DFT results

crystal & case & functional & remark & nuclear quadrupole coupling constant C_Q of ⁷¹Ga [MHz] \\
\hline
amorphous In-Ga-Zn oxide (In:Ga:Zn = 1:3:6) & Ga atom (bonded to 4 O; 3.92 Å from the defect) at an O vacancy (charge 0; the missing O was bonded to 4 Zn; nearest metals Zn at 1.6 Å, Zn at 1.8 Å, Zn at 1.8 Å, Zn at 2.9 Å and Zn at 3.1 Å) & LAK on r²SCAN geometries & such values missed their lab check; a learned potential made the glass; the sign means little, as η is near 1 & -9.6 \\